Calculated properties

## ZnAlSbTe (No. 160)
Boltzmann equation in r²SCAN+rVV10 results
relative coherence contribution to the lattice thermal conductivity at 300 K (dispersion-corrected r2SCAN): 0.32 %
ratio of largest to smallest principal lattice thermal conductivity at 300 K from the phonon Boltzmann equation at the r²SCAN level: 1.11
smallest principal value of the lattice thermal conductivity tensor at 300 K from the Boltzmann transport equation with r²SCAN: 15.23 W/m-K
mean fractional phonon linewidth ⟨Γ/ω⟩ at T = 300 K from vdW-corrected r²SCAN: 0.7 %
direction-averaged lattice contribution to the thermal conductivity at 300 K from Boltzmann transport theory at the r2SCAN level: 16.34 W/m-K

## AgGaTe2 (I-42d)
Boltzmann equation in r²SCAN+rVV10 results
relative coherence contribution to the lattice thermal conductivity at 300 K (dispersion-corrected r2SCAN): 5.77 %
ratio of largest to smallest principal lattice thermal conductivity at 300 K from the phonon Boltzmann equation at the r²SCAN level: 1.02
smallest principal value of the lattice thermal conductivity tensor at 300 K from the Boltzmann transport equation with r²SCAN: 1.54 W/m-K
mean fractional phonon linewidth ⟨Γ/ω⟩ at T = 300 K from vdW-corrected r²SCAN: 3.3 %
direction-averaged lattice contribution to the thermal conductivity at 300 K from Boltzmann transport theory at the r2SCAN level: 1.57 W/m-K
experimental value: thermal conductivity 1 W/(m K) (chalcopyrite, 300 K)

## GaSn2Sb (No. 122)
Boltzmann equation in r²SCAN+rVV10 results
relative coherence contribution to the lattice thermal conductivity at 300 K (dispersion-corrected r2SCAN): 1.23 %
mean fractional phonon linewidth ⟨Γ/ω⟩ at T = 300 K from vdW-corrected r²SCAN: 0.9 %

## CuIn3Sb2Te2 (No. 115)
Boltzmann equation in r²SCAN+rVV10 results
relative coherence contribution to the lattice thermal conductivity at 300 K (dispersion-corrected r2SCAN): 1.07 %
ratio of largest to smallest principal lattice thermal conductivity at 300 K from the phonon Boltzmann equation at the r²SCAN level: 1.29
smallest principal value of the lattice thermal conductivity tensor at 300 K from the Boltzmann transport equation with r²SCAN: 5.83 W/m-K
mean fractional phonon linewidth ⟨Γ/ω⟩ at T = 300 K from vdW-corrected r²SCAN: 1.4 %
direction-averaged lattice contribution to the thermal conductivity at 300 K from Boltzmann transport theory at the r2SCAN level: 6.97 W/m-K

## LiMn3I8 (No. 166)
Boltzmann equation in r²SCAN+rVV10 results
relative coherence contribution to the lattice thermal conductivity at 300 K (dispersion-corrected r2SCAN): 11.31 %
mean fractional phonon linewidth ⟨Γ/ω⟩ at T = 300 K from vdW-corrected r²SCAN: 6.9 %

## Cu2HgSiTe3S (No. 8)
Boltzmann equation in r²SCAN+rVV10 results
relative coherence contribution to the lattice thermal conductivity at 300 K (dispersion-corrected r2SCAN): 5.75 %
ratio of largest to smallest principal lattice thermal conductivity at 300 K from the phonon Boltzmann equation at the r²SCAN level: 1.46
smallest principal value of the lattice thermal conductivity tensor at 300 K from the Boltzmann transport equation with r²SCAN: 1.05 W/m-K
mean fractional phonon linewidth ⟨Γ/ω⟩ at T = 300 K from vdW-corrected r²SCAN: 3.6 %
direction-averaged lattice contribution to the thermal conductivity at 300 K from Boltzmann transport theory at the r2SCAN level: 1.32 W/m-K

## magnesium telluride (No. 216)
Boltzmann equation in r²SCAN+rVV10 results
relative coherence contribution to the lattice thermal conductivity at 300 K (dispersion-corrected r2SCAN): 0.73 %
ratio of largest to smallest principal lattice thermal conductivity at 300 K from the phonon Boltzmann equation at the r²SCAN level: 1.00
smallest principal value of the lattice thermal conductivity tensor at 300 K from the Boltzmann transport equation with r²SCAN: 15.24 W/m-K
mean fractional phonon linewidth ⟨Γ/ω⟩ at T = 300 K from vdW-corrected r²SCAN: 0.8 %
direction-averaged lattice contribution to the thermal conductivity at 300 K from Boltzmann transport theory at the r2SCAN level: 15.24 W/m-K

## AgCuIn2Te2S2 (No. 5)
Boltzmann equation in r²SCAN+rVV10 results
relative coherence contribution to the lattice thermal conductivity at 300 K (dispersion-corrected r2SCAN): 4.99 %
ratio of largest to smallest principal lattice thermal conductivity at 300 K from the phonon Boltzmann equation at the r²SCAN level: 1.55
smallest principal value of the lattice thermal conductivity tensor at 300 K from the Boltzmann transport equation with r²SCAN: 1.28 W/m-K
mean fractional phonon linewidth ⟨Γ/ω⟩ at T = 300 K from vdW-corrected r²SCAN: 3.3 %
direction-averaged lattice contribution to the thermal conductivity at 300 K from Boltzmann transport theory at the r2SCAN level: 1.62 W/m-K

## Cu2In2TeS3 (No. 5)
Boltzmann equation in r²SCAN+rVV10 results
relative coherence contribution to the lattice thermal conductivity at 300 K (dispersion-corrected r2SCAN): 1.42 %
ratio of largest to smallest principal lattice thermal conductivity at 300 K from the phonon Boltzmann equation at the r²SCAN level: 1.11
smallest principal value of the lattice thermal conductivity tensor at 300 K from the Boltzmann transport equation with r²SCAN: 6.18 W/m-K
mean fractional phonon linewidth ⟨Γ/ω⟩ at T = 300 K from vdW-corrected r²SCAN: 2.2 %
direction-averaged lattice contribution to the thermal conductivity at 300 K from Boltzmann transport theory at the r2SCAN level: 6.42 W/m-K

## Cu2CdSiTe2Se2 (C2)
Boltzmann equation in r²SCAN+rVV10 results
relative coherence contribution to the lattice thermal conductivity at 300 K (dispersion-corrected r2SCAN): 2.44 %
ratio of largest to smallest principal lattice thermal conductivity at 300 K from the phonon Boltzmann equation at the r²SCAN level: 1.28
smallest principal value of the lattice thermal conductivity tensor at 300 K from the Boltzmann transport equation with r²SCAN: 2.95 W/m-K
mean fractional phonon linewidth ⟨Γ/ω⟩ at T = 300 K from vdW-corrected r²SCAN: 2.5 %
direction-averaged lattice contribution to the thermal conductivity at 300 K from Boltzmann transport theory at the r2SCAN level: 3.49 W/m-K

## AlGeTe3 (No. 162)
Boltzmann equation in r²SCAN+rVV10 results
relative coherence contribution to the lattice thermal conductivity at 300 K (dispersion-corrected r2SCAN): 3.87 %
ratio of largest to smallest principal lattice thermal conductivity at 300 K from the phonon Boltzmann equation at the r²SCAN level: 4.81
smallest principal value of the lattice thermal conductivity tensor at 300 K from the Boltzmann transport equation with r²SCAN: 1.05 W/m-K
mean fractional phonon linewidth ⟨Γ/ω⟩ at T = 300 K from vdW-corrected r²SCAN: 2.4 %
direction-averaged lattice contribution to the thermal conductivity at 300 K from Boltzmann transport theory at the r2SCAN level: 3.70 W/m-K

## CdGeAsP (No. 24)
Boltzmann equation in r²SCAN+rVV10 results
relative coherence contribution to the lattice thermal conductivity at 300 K (dispersion-corrected r2SCAN): 0.72 %
ratio of largest to smallest principal lattice thermal conductivity at 300 K from the phonon Boltzmann equation at the r²SCAN level: 1.15
smallest principal value of the lattice thermal conductivity tensor at 300 K from the Boltzmann transport equation with r²SCAN: 7.60 W/m-K
mean fractional phonon linewidth ⟨Γ/ω⟩ at T = 300 K from vdW-corrected r²SCAN: 1.0 %
direction-averaged lattice contribution to the thermal conductivity at 300 K from Boltzmann transport theory at the r2SCAN level: 8.24 W/m-K